## MgZn4S3Te2 (Cm, #8), neutral Cu at an interstitial site, 30-atom supercell, elemental reference states
DFT (PBEsol) results
formation energy: 1.7 eV

## Mo2Ru3Si3Ge2 (P2/m, #10), neutral Ge vacancy defect, 30-atom supercell, elemental reference states
DFT (PBEsol) results
formation energy: 1.4 eV

## Pd4Zn2GaSn (P4/mmm), neutral Ga-on-Zn antisite (14-fold site), 32-atom cell, from the pure elements
PET-OMat-S (machine-learned potential) results
formation energy: 0.1 eV

## Y5Ga2Sn (Fmmm, #69), neutral Y vacancy defect (14-fold site), 32-atom supercell, elemental reference states
r2SCAN meta-GGA results
formation energy: 1.4 eV

## Y2Ir3Ga (R-3m, #166), neutral Ga vacancy defect, 24-atom supercell, elemental reference states
DFT (PBEsol) results
formation energy: 3.1 eV

## Mg5Sc4 (I4/mmm), neutral Mg vacancy (next to 8 Mg and 4 Sc), 27-atom cell, Sc-rich
r²SCAN+rVV10 results
formation energy: 1.0 eV

## InSnSe3 (P-1, #2), neutral antisite Se on the In sublattice, 30-atom supercell, elemental reference states
PET-OMat-S (machine-learned potential) results
formation energy: 1.9 eV

## Ga4Al3N5P2 (Cm, #8), neutral Al vacancy defect (site 1 of 3), 28-atom supercell, elemental reference states
HSE06 hybrid DFT results
remark: doubtful: it includes the strain energy of another functional's geometry
formation energy: 4.2 eV

## Ta3W2N5 (Amm2), neutral Ta vacancy (site 3 of 3), 50-atom cell, from the pure elements
SOGGA results
remark: doubtful: it includes the strain energy of another functional's geometry
formation energy: 1.6 eV

## Sc6IrO12 (R-3, #148), neutral H at an interstitial site, 38-atom supercell, elemental reference states
r2SCAN meta-GGA results
formation energy: -0.7 eV

## Ni6In2N (P4/mmm, #123), neutral Ni vacancy defect (13-fold site), 36-atom supercell, elemental reference states
MACE-MPA-0 (machine-learned potential) results
formation energy: 0.6 eV

## HfIrRh2 (P4/mmm, #123), neutral Hf vacancy defect, 32-atom supercell, elemental reference states
HSE06 hybrid DFT results
remark: doubtful: it includes the strain energy of another functional's geometry
formation energy: 7.0 eV

## Ti2SiAs3 (P-4m2), neutral Si vacancy, 24-atom cell, from the pure elements
HSE06 hybrid DFT results
remark: doubtful: it includes the strain energy of another functional's geometry
formation energy: -0.1 eV

## SrCaIr2Si2 (P4mm, #99), neutral antisite Ir on the Si sublattice (site 2 of 2), 24-atom supercell, elemental reference states
SevenNet-0 (machine-learned potential) results
formation energy: 2.0 eV

## CdSn7O8 (Pmm2, #25), neutral H at an interstitial site, 32-atom supercell, elemental reference states
r²SCAN+rVV10 results
formation energy: 0.0 eV

## MgCd5S6 (R3, #146), neutral S vacancy defect (site 3 of 4), 24-atom supercell, elemental reference states
HSE06 hybrid DFT results
remark: doubtful: it includes the strain energy of another functional's geometry
formation energy: 2.9 eV